Computed values

Crystal; Symmetry; System; Method; Remark; Isotropic ²⁹Si hyperfine coupling a [MHz]; Axial ²⁹Si hyperfine coupling b (A∥ = a + 2b) [MHz]
4H-silicon carbide; -; P–H complex (P_Si–H_i), 4H polytype, charge +1, spin 1/2, on the hexagonal site of Si, about C3v symmetry, nucleus: Si with 4 C at 1.87 to 1.92 Å, 3.15 Å from the atom with the most spin, mean of 6 alike; HSE; "this charge is never the stable one; the isotropic part lacks core polarization"; -7.93; -1.47
β-silicon nitride; #176; O–P complex (ON–PSi), charge +1, spin 1/2, on the N site with 3 Si at a mean 1.73 Å, about Cs symmetry, nucleus: Si with 4 N at 1.71 to 1.79 Å, 2.76 Å from the atom with the most spin, mean of 2 alike; HSE; "this charge is never the stable one; the isotropic part lacks core polarization"; -5.08; -1.33
silicon (Si); -; S-vacancy complex (SSi–VSi), charge +1, spin 1/2, about Cs symmetry, nucleus: Si with 4 Si at 2.34 to 2.38 Å, 5.91 Å from the atom with the most spin, mean of 2 alike; PBEsol on HSE06 geometries; the isotropic part lacks core polarization; -16.5; -3.53
alpha-quartz SiO2; P3221; interstitial N, charge 0, spin 1/2, about C1 symmetry, nucleus: Si with 4 O at 1.61 Å, 3.73 Å from the atom with the most spin; DD-PBE0 on HSE06 geometries; the isotropic part lacks core polarization; -0.85; -0.27
orthorhombic disilicon dinitride oxide (Si2N2O); #36; N vacancy defect (VN), charge +2, spin 1/2, about C1 symmetry, nucleus: Si with 1 O at 1.59 Å and 2 N at 1.69 to 1.70 Å, with the most spin; HSE; "this charge is never the stable one; the isotropic part lacks core polarization"; -241; -28.7